DFT results

With LDA (VWN), we obtain for indium aluminum oxide (InAlO$_3$) (space group Pm$\bar{3}$m, no. 221) (at 8 GPa) a near-Fermi-level density of states (DOS, window half-width ≈ 0.2 eV) of 0.253 states/eV per atom.
Calculations on indium aluminum phosphide (In$_5$AlP$_6$) (space group P$\bar{4}$m2, no. 115) (at 6 GPa) with PET-OMAD-S (machine-learned potential) yield a mean atomic volume of 23 Å³ per atom.